First-principles data

TiB [Pnma], (211) surface; DFT-r2SCAN; work function 3.80 eV